Simulation summary

HSE06 hybrid DFT predicts that neutral Cu on the Al site (next to 2 Al, 4 Cu, 3 Nb and 3 Ta) in Al2Cu2NbTa (No. 38) (36-atom supercell, referenced to the pure elements) (remark: doubtful: it includes the strain energy of another functional's geometry) has a formation energy of 1.47 eV.
DFT-LDA gives a neutral Ga-site vacancy (site 1 of 7) in Ga7P3AsSb3 (No. 8) (42-atom supercell, referenced to the pure elements) (remark: doubtful: it includes the strain energy of another functional's geometry) a formation energy of 1.89 eV.